Task: estimate the r2SCAN+rVV10 result for a W atom (bonded to 5 Cl, and to Al of the surface) of intact adsorbed WCl5 on pristine RuAl(110) (coverage 1.00 per nm²) (remark: at best metastable, as a reacted form is lower).
Answer: shortest bond length W-Cl 2.36 Å, longest bond length W-Cl 2.42 Å, bond length W-Al (to the surface) 2.56 Å and height above the adsorbate-free surface's top heavy atom 2.3 Å